Simulation summary

cubic Cd7ZnTe8 [F-43m], Te_Zn / r²SCAN+rVV10 with HSE06 band edges / charge-state transition level (-/2-) referenced to the VBM 1.28 eV / charge-state transition level (-/2-) under the CBM 0.33 eV